First-principles data

* BaIrSb in I4_1md: r2SCAN crystal density 8.75 g cm⁻³, energy relative to competing phases 178 meV per atom, E_coh per atom 4.56 eV atom⁻¹, Fermi-level density of states 0.44 per eV per atom
* Ce3MgAlS7 in P6_3: r2SCAN (remark: the magnetic order is undecided) magnetic moment 0.25 Bohr magnetons per atom
* Li5AuN2 in P6/mmm: r2SCAN crystal density 4.75 g cm⁻³, energy relative to competing phases 41 meV per atom, E_coh per atom 3.02 eV atom⁻¹
* Pd3CuIn2 in P-3m1: PBEsol crystal density 10.77 g cm⁻³, Fermi-level density of states 0.39 per eV per atom